bare Ru(0001), reaction [C4H9S]* + Ru(chd)(CO)3 → [C4H9S]Ru(chd)(CO)2* + CO (Ru(chd)(CO)3 = tricarbonyl(1,3-cyclohexadiene)ruthenium) at a full inhibitor layer of butanethiol (bound by BuSH → C4H9S* + ½ H2; 5.7 per nm²), less one molecule per cell,, 1.57 nm² cell, gas at 10 Pa / transition-state theory on rev-vdW-DF2//r²SCAN+rVV10 (remark: not checked against measurements; from a constrained structure, not a true saddle; the final products' energy is unknown; the top may be a constrained point on the way into the layer; with estimated vibrations) / log₁₀ of the net reaction rate per surface site (s⁻¹) at 150 °C, side reactions ignored: -43.9 / log₁₀ of the net reaction rate per surface site (s⁻¹) at 250 °C, side reactions ignored: -35.9 / log₁₀ of the net reaction rate per surface site (s⁻¹) at 350 °C, side reactions ignored: -30.4
amorphous HfO2 with 6.7 OH per 100 Å² of surface, reaction O-[C3H7Cl2Si]* + HfCp(NMe2)3 → O-Hf(C5H5)(NMe2)2* + [C3H7Cl2Si]NMe2 (HfCp(NMe2)3 = (cyclopentadienyl)tris(dimethylamido)hafnium) at a full inhibitor layer of trichloro(propyl)silane (bound by Si(nPr)Cl3 + H* → SiC3H7Cl2* + HCl; 2.5 per nm²), 1.19 nm² supercell, gas pressure 10 Pa / transition-state theory on rev-vdW-DF2//r²SCAN+rVV10 (remark: not checked against measurements; from a constrained structure, not a true saddle; one patch of a glass that a learned potential made; the final products' energy is unknown; with estimated vibrations) / log₁₀ of the net reaction rate per surface site (s⁻¹) at 150 °C, side reactions ignored: -43.1 / log₁₀ of the net reaction rate per surface site (s⁻¹) at 250 °C, side reactions ignored: -36.3 / log₁₀ of the net reaction rate per surface site (s⁻¹) at 350 °C, side reactions ignored: -31.6
methylated amorphous SiO2 (a model of SiOCH), with 2.8 Si-CH3 and 1.4 OH per nm², reaction O-H* + Ru(cymene)(chd) → O-Ru(cymene)(chd·H)* (Ru(cymene)(chd) = (1,3-cyclohexadiene)(p-cymene)ruthenium), 1.45 nm² cell, gas at 10 Pa / transition-state theory on r²SCAN+rVV10 (remark: this method missed its lab check on sticking probabilities; a lower path may exist; one patch of a glass that a learned potential made; the product can fall back, so it assumes a further step that takes 1 s; the slab may have a lower form) / log₁₀ of the net reaction rate per surface site (s⁻¹) at 150 °C, side reactions ignored: -9.6 / log₁₀ of the net reaction rate per surface site (s⁻¹) at 250 °C, side reactions ignored: -10.9 / log₁₀ of the net reaction rate per surface site (s⁻¹) at 350 °C, side reactions ignored: -11.7 / log₁₀ of the net reaction rate per surface site (s⁻¹) at 450 °C, side reactions ignored: -12.3
a-Si3N4 surface bearing 4.3 NH2 groups and 4.3 NH groups per nm², reaction [C2H3O2]* + Hf(NO3)4 → NO3* + [C2H3O2]Hf(NO3)3 at a full inhibitor layer of acetic acid (bound by AcOH + NH2* → C2H3O2* + NH3; 4.3 per nm²), 1.16 nm² supercell, gas pressure 10 Pa / transition-state theory on r²SCAN+rVV10 (remark: not checked against measurements; from a constrained structure, not a true saddle; its edge-sharing tetrahedra may be unusually reactive; one patch of a glass that a learned potential made; the slab has a lower form; with estimated vibrations) / log₁₀ of the net reaction rate per surface site (s⁻¹) at 150 °C, side reactions ignored: -21.1 / log₁₀ of the net reaction rate per surface site (s⁻¹) at 250 °C, side reactions ignored: -17.7 / log₁₀ of the net reaction rate per surface site (s⁻¹) at 350 °C, side reactions ignored: -15.5
amorphous Al2O3 with 7.2 OH per 100 Å² of surface, reaction [C6H6N]* + WF6 → F* + [C6H6N]WF5 at a full inhibitor layer of aniline (bound by aniline + OH* → C6H6N* + H2O; 4.5 per nm²), less one molecule per cell,, 1.11 nm² supercell, gas pressure 10 Pa / transition-state theory on HSE06-D3(BJ)//r²SCAN+rVV10 (remark: not checked against measurements; from a constrained structure, not a true saddle; one patch of a glass that a learned potential made; the slab has a lower form; with estimated vibrations) / log₁₀ of the net reaction rate per surface site (s⁻¹) at 250 °C, side reactions ignored: -9.9 / log₁₀ of the net reaction rate per surface site (s⁻¹) at 400 °C, side reactions ignored: -7.9 / log₁₀ of the net reaction rate per surface site (s⁻¹) at 550 °C, side reactions ignored: -6.5
hydroxylated ZrO2(-111) in the monoclinic phase, with 4.5 bridging OH/nm², reaction Mo(CO)6 → Mo(CO)5* + CO, 1.33 nm² supercell, gas pressure 10 Pa / transition-state theory on r²SCAN+rVV10 (remark: this method missed its lab check on sticking probabilities) / log₁₀ of the net reaction rate per surface site (s⁻¹) at 150 °C, side reactions ignored: -5.0 / log₁₀ of the net reaction rate per surface site (s⁻¹) at 250 °C, side reactions ignored: -4.2 / log₁₀ of the net reaction rate per surface site (s⁻¹) at 350 °C, side reactions ignored: -3.6 / log₁₀ of the net reaction rate per surface site (s⁻¹) at 450 °C, side reactions ignored: -3.1
amorphous TiO2 with 4.1 OH per 100 Å² of surface, reaction MoCl5 → MoCl4* + Cl* at a full inhibitor layer of 3-hexyne (bound by hexyne + H* → C6H11*; 2.7 per nm²), 1.46 nm² supercell, gas pressure 10 Pa / transition-state theory on r²SCAN+rVV10 (remark: not checked against measurements; from a constrained structure, not a true saddle; one patch of a glass that a learned potential made; the product can fall back, so it assumes a further step that takes 1 s; with estimated vibrations) / log₁₀ of the net reaction rate per surface site (s⁻¹) at 250 °C, side reactions ignored: -7.8 / log₁₀ of the net reaction rate per surface site (s⁻¹) at 400 °C, side reactions ignored: -9.2 / log₁₀ of the net reaction rate per surface site (s⁻¹) at 550 °C, side reactions ignored: -10.0
amorphous Ta2O5 with 4.7 OH per nm², reaction C4H9S* → C4H8 + S* + H* at a full inhibitor layer of butanethiol (bound by BuSH + OH* → C4H9S* + H2O; 3.1 per nm²), 1.27 nm² cell / transition-state theory on optB88-vdW//r²SCAN+rVV10 (remark: r2SCAN+rVV10 missed its lab check on layers' densities and losses; one patch of a glass that a learned potential made; the slab has a lower form) / log₁₀ of the net reaction rate per surface site (s⁻¹) at 150 °C, side reactions ignored: -7.1 / log₁₀ of the net reaction rate per surface site (s⁻¹) at 250 °C, side reactions ignored: -3.2 / log₁₀ of the net reaction rate per surface site (s⁻¹) at 350 °C, side reactions ignored: -0.6 / log₁₀ of the net reaction rate per surface site (s⁻¹) at 450 °C, side reactions ignored: 1.3
bare (110) face of tungsten, reaction Hf(NMe2)4 → C8H23HfN4* + H* (by C-H scission; Hf(NMe2)4 = tetrakis(dimethylamido)hafnium) at a full inhibitor layer of hexafluoroacetylacetone (enol) (bound by Hhfac → C5HO2F6* + ½ H2; 2.0 per nm²), 1.48 nm² supercell, gas pressure 10 Pa / transition-state theory on optB88-vdW//r²SCAN+rVV10 (remark: not checked against measurements; a product has no bond to the surface, and might desorb; assumes that the H is carried off; the inhibitors move aside, over an unknown barrier; with estimated vibrations) / log₁₀ of the net reaction rate per surface site (s⁻¹) at 150 °C, side reactions ignored: 2.4 / log₁₀ of the net reaction rate per surface site (s⁻¹) at 250 °C, side reactions ignored: 0.7 / log₁₀ of the net reaction rate per surface site (s⁻¹) at 350 °C, side reactions ignored: -0.5
bare (110) face of molybdenum, reaction C4H10O3P* + H2O → BuPO3H2 + OH* at a full inhibitor layer of butylphosphonic acid (bound by BuPO3H2 → PC4H10O3* + ½ H2; 5.9 per nm²), 1.54 nm² supercell, gas pressure 10 Pa / transition-state theory on r²SCAN+rVV10 (remark: this method missed its lab check on layers' densities and losses; a higher saddle may lie on the way; includes a rearrangement of the surface; other bonds change too; the loss may only thin the layer) / log₁₀ of the net reaction rate per surface site (s⁻¹) at 150 °C, side reactions ignored: -6.5 / log₁₀ of the net reaction rate per surface site (s⁻¹) at 250 °C, side reactions ignored: -5.2 / log₁₀ of the net reaction rate per surface site (s⁻¹) at 350 °C, side reactions ignored: -4.2 / log₁₀ of the net reaction rate per surface site (s⁻¹) at 450 °C, side reactions ignored: -3.5
H-terminated Si(100)-(2×1), one H per surface dimer atom, reaction Si-H* + HfCl4 → Si-Cl* + HfHCl3 at a full inhibitor layer of butylphosphonic acid (bound by BuPO3H2 + H* → PC4H10O3* + H2; 5.1 per nm²), less one molecule per cell,, 1.18 nm² supercell, gas pressure 10 Pa / transition-state theory on ωB97M-V//r²SCAN+rVV10 (remark: not checked against measurements; with estimated vibrations) / log₁₀ of the net reaction rate per surface site (s⁻¹) at 150 °C, side reactions ignored: -10.5 / log₁₀ of the net reaction rate per surface site (s⁻¹) at 250 °C, side reactions ignored: -5.7 / log₁₀ of the net reaction rate per surface site (s⁻¹) at 350 °C, side reactions ignored: -4.2
bare (100) face of TiN, reaction Mo(NtBu)2(NMe2)2 → Mo(NtBu)2(NMe2)* + NMe2* (Mo(NtBu)2(NMe2)2 = bis(tert-butylimido)bis(dimethylamido)molybdenum), 1.78 nm² supercell, gas pressure 10 Pa / transition-state theory on r²SCAN+rVV10 (remark: this method missed its lab check on sticking probabilities; the product can fall back, so it assumes a further step that takes 1 s) / log₁₀ of the net reaction rate per surface site (s⁻¹) at 150 °C, side reactions ignored: -2.1 / log₁₀ of the net reaction rate per surface site (s⁻¹) at 250 °C, side reactions ignored: 0.3 / log₁₀ of the net reaction rate per surface site (s⁻¹) at 350 °C, side reactions ignored: 0.6 / log₁₀ of the net reaction rate per surface site (s⁻¹) at 450 °C, side reactions ignored: 0.8
bare (111) face of copper, reaction BuSH → SH* + C4H9* (BuSH = butanethiol), 0.88 nm² supercell, gas pressure 10 Pa / transition-state theory on rev-vdW-DF2//r²SCAN+rVV10 (remark: this method missed its lab check on sticking probabilities; the product can fall back, so it assumes a further step that takes 1 s; with estimated vibrations) / log₁₀ of the net reaction rate per surface site (s⁻¹) at 150 °C, side reactions ignored: -4.6 / log₁₀ of the net reaction rate per surface site (s⁻¹) at 250 °C, side reactions ignored: -6.4 / log₁₀ of the net reaction rate per surface site (s⁻¹) at 350 °C, side reactions ignored: -7.5 / log₁₀ of the net reaction rate per surface site (s⁻¹) at 450 °C, side reactions ignored: -8.3